* Sr4Cl3FAt4 (I-42m): rVV10 (remark: without LO-TO splitting) ω$_{max}$(Γ) 230 cm^-1